Simulation summary

We ran HSE06 on the (11-20) trigonal CeTi2O6 surface (space group P-31m) (10.1 Å thick) and found that its calculated band gap is 3.73 eV. In experiments on bulk CeTi2O6 (C2/m), the band gap is 2.7 eV.